DFT results

[HSE06] tetragonal holmium oxychloride (P4/nmm, #129), electrons in the conduction band: thermopower at 900 K for a doping level of 1e+18 cm⁻³ = -668 uV/K, thermopower at 900 K for a doping level of 1e+19 cm⁻³ = -471 uV/K, thermopower at 900 K for a doping level of 1e+20 cm⁻³ = -282 uV/K, thermopower at 900 K for a doping level of 1e+21 cm⁻³ = -152 uV/K
[r2SCAN+SOC] ZnSnTeO6 (P321), holes (remark: The holes are so heavy that they may hop rather than move in bands, which the calculation assumes): thermopower at 900 K for a doping level of 1e+18 cm⁻³ = 868 uV/K, thermopower at 900 K for a doping level of 1e+19 cm⁻³ = 670 uV/K, thermopower at 900 K for a doping level of 1e+20 cm⁻³ = 471 uV/K, thermopower at 900 K for a doping level of 1e+21 cm⁻³ = 273 uV/K
[HSE06+SOC] orthorhombic AuSr₂N (Cmcm, #63), electrons in the conduction band: thermopower at 900 K for a doping level of 1e+18 cm⁻³ = -33 uV/K, thermopower at 900 K for a doping level of 1e+19 cm⁻³ = -37 uV/K, thermopower at 900 K for a doping level of 1e+20 cm⁻³ = -72 uV/K, thermopower at 900 K for a doping level of 1e+21 cm⁻³ = -45 uV/K
[r2SCAN+SOC] triclinic Te₂O₃F₂ (P-1, #2), electrons in the conduction band: thermopower at 900 K for a doping level of 1e+18 cm⁻³ = -727 uV/K, thermopower at 900 K for a doping level of 1e+19 cm⁻³ = -529 uV/K, thermopower at 900 K for a doping level of 1e+20 cm⁻³ = -333 uV/K, thermopower at 900 K for a doping level of 1e+21 cm⁻³ = -148 uV/K
[HSE06+SOC] pseudowollastonite-type strontium germanate (C2/c, #15), electrons in the conduction band: thermopower at 900 K for a doping level of 1e+18 cm⁻³ = -533 uV/K, thermopower at 900 K for a doping level of 1e+19 cm⁻³ = -336 uV/K, thermopower at 900 K for a doping level of 1e+20 cm⁻³ = -155 uV/K
[HSE06+SOC] triclinic VBiBaO₅ (P-1, #2), electrons in the conduction band: thermopower at 900 K for a doping level of 1e+18 cm⁻³ = -757 uV/K, thermopower at 900 K for a doping level of 1e+19 cm⁻³ = -559 uV/K, thermopower at 900 K for a doping level of 1e+20 cm⁻³ = -360 uV/K, thermopower at 900 K for a doping level of 1e+21 cm⁻³ = -159 uV/K
[HSE06+SOC] YWN3 (R3c), holes: thermopower at 900 K for a doping level of 1e+18 cm⁻³ = 828 uV/K, thermopower at 900 K for a doping level of 1e+19 cm⁻³ = 629 uV/K, thermopower at 900 K for a doping level of 1e+20 cm⁻³ = 431 uV/K, thermopower at 900 K for a doping level of 1e+21 cm⁻³ = 236 uV/K
[r2SCAN+SOC] orthorhombic NbAgS₃ (Cmcm, #63), holes in the valence band (remark: The undoped crystal's own electrons and holes change the coefficient by 10 μV/K or more up to 10¹⁹ per cm³ at 300 K, up to 10²⁰ at 600 K and up to 10²⁰ at 900 K, and the second set's often at heavier doping and lower temperature too. Those values hang on the overlap, and on giving electrons and holes the same relaxation time. r2SCAN can close a real gap. HSE06 gives these bands a gap of 0.29 eV): thermopower at 900 K for a doping level of 1e+18 cm⁻³ = 26 uV/K, thermopower at 900 K for a doping level of 1e+19 cm⁻³ = 32 uV/K, thermopower at 900 K for a doping level of 1e+20 cm⁻³ = 82 uV/K, thermopower at 900 K for a doping level of 1e+21 cm⁻³ = 81 uV/K
[r2SCAN+SOC] rhombohedral AlMg₂SbO₆ (R3, #146), holes in the valence band: thermopower at 900 K for a doping level of 1e+18 cm⁻³ = 888 uV/K, thermopower at 900 K for a doping level of 1e+19 cm⁻³ = 690 uV/K, thermopower at 900 K for a doping level of 1e+20 cm⁻³ = 491 uV/K, thermopower at 900 K for a doping level of 1e+21 cm⁻³ = 295 uV/K
[r2SCAN+SOC] orthorhombic RbLi₂N₃H₆ (Cmcm, #63), electrons in the conduction band: thermopower at 900 K for a doping level of 1e+18 cm⁻³ = -546 uV/K, thermopower at 900 K for a doping level of 1e+19 cm⁻³ = -349 uV/K, thermopower at 900 K for a doping level of 1e+20 cm⁻³ = -166 uV/K
[r2SCAN+SOC] tetragonal barium indate (P4/mmm, #123), holes in the valence band (remark: The undoped crystal's own electrons and holes change the coefficient by 10 μV/K or more up to 10¹⁸ per cm³ at 600 K and up to 10¹⁹ at 900 K, and the second set's often at heavier doping and lower temperature too. Those values, of which some even have their sign reversed, hang on the gap, and on giving electrons and holes the same relaxation time. r2SCAN usually makes a gap too narrow. HSE06 gives these bands a gap of 1.45 eV): thermopower at 900 K for a doping level of 1e+18 cm⁻³ = -31 uV/K, thermopower at 900 K for a doping level of 1e+19 cm⁻³ = 505 uV/K, thermopower at 900 K for a doping level of 1e+20 cm⁻³ = 349 uV/K, thermopower at 900 K for a doping level of 1e+21 cm⁻³ = 176 uV/K
[HSE06+SOC] orthorhombic calcium pyrotantalate (Cmc2₁, #36), holes in the valence band: thermopower at 900 K for a doping level of 1e+18 cm⁻³ = 808 uV/K, thermopower at 900 K for a doping level of 1e+19 cm⁻³ = 610 uV/K, thermopower at 900 K for a doping level of 1e+20 cm⁻³ = 412 uV/K, thermopower at 900 K for a doping level of 1e+21 cm⁻³ = 218 uV/K